DFT results

Zn2La13 [#2], Au on the Zn site, 1 in 4 by HSE12 → DOS within ~0.4 eV of EF 0.994 states/eV per atom
PtSn3S5Te3 [#8], Bi on the Sn site (site 1 of 3), 1 in 6 by rMS-RPBEl → DOS within ~0.4 eV of EF 0.269 states/eV per atom
Co5Fe [#189] by BEEF-vdW → DOS within ~0.4 eV of EF 1.118 states/eV per atom, spin polarisation in the vicinity of the Fermi level -63.12 %, maximum atom-resolved spin moment 2.516 μ_B
Pt5InGe [P4/mmm], Ag substituting for Pt (12-fold site), 1 in 20 by HSE → DOS within ~0.4 eV of EF 0.260 states/eV per atom
Y4AsPSe2 [#10] by HISS → DOS within ~0.4 eV of EF 0.265 states/eV per atom
Al2IrCoO8 [#71] by r²SCAN → DOS within ~0.4 eV of EF 0.286 states/eV per atom, spin polarisation in the vicinity of the Fermi level 10.84 %, Hill shear modulus 129.1 GPa, Hill Young's modulus EH 329.2 GPa, maximum atom-resolved spin moment 0.716 μ_B, mixing enthalpy with respect to Cmmm IrAlO4 and Cmmm CoAlO4 -40.03 meV per atom
Pb3Th5 [#193], Y on the Th site (8-fold site), 1 in 20 by r²SCAN → DOS within ~0.4 eV of EF 0.797 states/eV per atom
RuTaTi4 [#12], Hf on the Ti site (next to 1 Ru), 1 in 24 by r2SCAN+D3(BJ)+SOC → DOS within ~0.4 eV of EF 1.067 states/eV per atom
TiW2Si2C5 [#160] by rev-vdW-DF2 → DOS within ~0.4 eV of EF 0.408 states/eV per atom
CuAuCaGe2 [#119], neutral vacant Cu site, 25-atom cell by AM05 → DOS within ~0.4 eV of EF 0.353 states/eV per atom
CoLa2CaO6 [#148], Zr on the La site, 1 in 8 by GGA-PBEsol → DOS within ~0.4 eV of EF 0.414 states/eV per atom, spin polarisation in the vicinity of the Fermi level -73.56 %, net spin magnetisation per cell 3 μ_B, maximum atom-resolved spin moment 0.625 μ_B
CuAlW5Ti [#25] by HSE12s → DOS within ~0.4 eV of EF 0.690 states/eV per atom, mixing enthalpy with respect to P-4m2 TiW5Al2 and P-4m2 TiW5Cu2 19.68 meV per atom